{"compound": "cyclo[CH2CH2CH2CH2CH2CH] surface species on ruthenium (10-15)", "method": "rev-vdW-DF2", "nearest surface Ru distance from adsorbate C [Å]": 2.14, "nearest surface Ru distance from adsorbate H [Å]": 1.86, "maximum C-H bond length within the adsorbate [Å]": 1.21, "max. C-C bond length (adsorbate) [Å]": 1.54}